Calculated properties

## CdZn4S5 (R3m), +1.2% (0001) biaxial strain
PET-OMAD-S (machine-learned potential) results
E(ε) − E(0): 2.430 meV per atom
mean biaxial stress (tension positive): 1.590 GPa

## KBaZrNbO6 (F-43m), +1.6% (001) biaxial strain, out-of-plane dimension fixed
DFT (PBEsol) results
E(ε) − E(0): 8.646 meV per atom
mean biaxial stress (tension positive): 6.366 GPa